PBEsol ΔSCF on r2SCAN+rVV10 geometries predicts that a surface Ti atom (bonded to 5 N, and to O of the adsorbate; 0.1 Å below the adsorbate-free surface's top heavy atom; one of 2 alike) beside intact adsorbed RuCpEt(CO)2 on pristine TiN (100) facet (0.86 nm⁻² coverage) (remark: its lab check passed, but had no case like this) has a Ti 2p3/2 binding energy shift relative to the substrate peak of 0.19 eV. r²SCAN gives an In atom (with a share of the trapped electrons; neighbours O at 2.07, 2.40, 2.41 and 2.46 Å; nearest metal In at 3.00 Å; 1.59 Å from the defect) at an O vacancy (charge 0; the missing O was bonded to 3 In and 1 Zn; nearest metals In at 1.6 Å, In at 2.1 Å, In at 2.4 Å, Zn at 2.7 Å and In at 3.7 Å) in amorphous In-Zn mixed oxide with a molar In-to-Zn ratio of 2:1 (remark: a learned potential made the glass; it may ionize in a larger cell) a n<sub>s</sub>(defect) − n<sub>s</sub>(no defect) within the same atom's sphere of 0.22.